Simulation summary

Task: estimate the PET-OMat-S (machine-learned potential) result for Hf3VN4 (Pm-3m) (remark: not the ground state; without LO-TO splitting).
Answer: highest Γ-point phonon frequency 529 cm-1

Task: estimate the DFT (PBEsol) result for lutetium (P63/mmc) (at p = 1.5 GPa) (remark: without LO-TO splitting).
Answer: highest Γ-point phonon frequency 133 cm-1